DFT results

InPd2La2 in P4/mbm by r2SCAN+SOC => DOS near EF (about ±0.2 eV) 0.533 states/eV per atom
YSc2Pd3 in P4/mmm by rev-vdW-DF2 => DOS near EF (about ±0.2 eV) 0.693 states/eV per atom
Co2PdGeSi2 in P4/mmm by r2SCAN => DOS near EF (about ±0.2 eV) 0.351 states/eV per atom, spin polarisation near the Fermi level -6.80 %, maximum local spin moment 0.784 μ_B
TaZrHfTe6 in R3 by r2SCAN+D3(BJ) => DOS near EF (about ±0.2 eV) 0.485 states/eV per atom
Co3Pd2Ge3 in P3m1 by HSE06 => DOS near EF (about ±0.2 eV) 0.315 states/eV per atom, spin polarisation near the Fermi level -51.30 %, maximum local spin moment 1.991 μ_B
Ru6NiCo in Cmmm, on the lattice of CoNiCu6 by PBEsol => DOS near EF (about ±0.2 eV) 1.537 states/eV per atom, spin polarisation near the Fermi level -8.87 %, maximum local spin moment 1.291 μ_B
Al3AuTi4 in P4/mmm by rev-vdW-DF2 => DOS near EF (about ±0.2 eV) 0.924 states/eV per atom
MoNb in R-3m by PBEsol => DOS near EF (about ±0.2 eV) 0.853 states/eV per atom, average vF 6.049 10⁵ m/s, energy difference ΔE with respect to the Imm2 phase 371.0 meV atom⁻¹
Ta4RhAl in I422 by r2SCAN => DOS near EF (about ±0.2 eV) 0.924 states/eV per atom, isotropic shear modulus μ (Hill approximation) 42.30 GPa, isotropic Young's modulus in the Voigt–Reuss–Hill (VRH) scheme 118.9 GPa, elastic stiffness constant C11 265.8 GPa, elastic stiffness constant C12 193.6 GPa, elastic stiffness constant C13 170.2 GPa
In4AgTa5 in P4/mmm by HSE06 => DOS near EF (about ±0.2 eV) 0.358 states/eV per atom
Co3FeGe in Cmcm, at 6 GPa by PBEsol => DOS near EF (about ±0.2 eV) 0.695 states/eV per atom, spin polarisation near the Fermi level -32.37 %, maximum local spin moment 2.654 μ_B
MoV5 in P-3m1 by WC => DOS near EF (about ±0.2 eV) 1.458 states/eV per atom
Al5W in R32, +1% biaxial strain in the (10-10) plane by PBEsol => DOS near EF (about ±0.2 eV) 0.269 states/eV per atom, strain-induced change in total energy 2.638 meV atom⁻¹, mean in-plane stress (negative in compression) 2.884 GPa
Au5CaSi2 in Immm by rev-vdW-DF2 => DOS near EF (about ±0.2 eV) 0.314 states/eV per atom
GdAl2 in Fd-3m by PBEsol => DOS near EF (about ±0.2 eV) 0.531 states/eV per atom, spin polarisation near the Fermi level -26.61 %, maximum local spin moment 6.923 μ_B
NiFe7 in Pmmm by LDA => DOS near EF (about ±0.2 eV) 1.262 states/eV per atom, spin polarisation near the Fermi level -13.84 %, maximum local spin moment 2.526 μ_B
Mg2Cu3Si in R-3m by PBEsol => DOS near EF (about ±0.2 eV) 0.254 states/eV per atom
CuIrNb2Ti2 in P4/mmm, on the lattice of Zr2Ti2IrCu by r2SCAN-L => DOS near EF (about ±0.2 eV) 1.142 states/eV per atom
MnWSe4 in C2/m by r2SCAN+rVV10 => DOS near EF (about ±0.2 eV) 0.504 states/eV per atom, spin polarisation near the Fermi level 9.15 %, maximum local spin moment 3.305 μ_B
In3Ir4Fe in P4/mmm, on the lattice of FeIr4Al3 by r2SCAN+rVV10 => DOS near EF (about ±0.2 eV) 0.550 states/eV per atom, spin polarisation near the Fermi level -50.95 %, maximum local spin moment 3.291 μ_B
Ru3Ga2B2 in Cmmm, +1.2% uniaxial strain along [001] by r2SCAN => DOS near EF (about ±0.2 eV) 0.458 states/eV per atom, strain-induced change in total energy 1.778 meV atom⁻¹, uniaxial tensile stress (negative in compression) 3.476 GPa
IrMoSi in P-62m by r2SCAN => DOS near EF (about ±0.2 eV) 0.825 states/eV per atom
InTlTe in C2/m, on the lattice of TlInSe by r2SCAN => DOS near EF (about ±0.2 eV) 0.263 states/eV per atom
HfWCSi in R3m, at 10 GPa by PBEsol (remark: doubtful: the average over energy may be far from the value at the Fermi level itself, and can even change the other way) => DOS near EF (about ±0.2 eV) 0.419 states/eV per atom